Computed values

Compound & Space group & Functional & Energy relative to the composition-weighted average of GaAs and GaSb in their F-43m forms [meV atom⁻¹] \\
\hline
ordered GaSb0.25As0.75 & P-43m & DFT (PBE) & 24.64 \\